amorphous Zr–Ta–Si–Nb–O (18 at.% Zr, 8.5 at.% Ta, 3.2 at.% Si, 1.9 at.% Nb and 68.4 at.% O) was studied in r2SCAN+rVV10 (remark: a learned potential made the glass), where its κ_min (Cahill-Pohl, 300 K) equals 0.91 W/m-K, its high-temperature limit of the Cahill-Pohl minimum thermal conductivity equals 1.0 W/m-K, its longitudinal elastic wave speed equals 4.95 km s⁻¹ and its shear wave speed equals 2.58 km s⁻¹.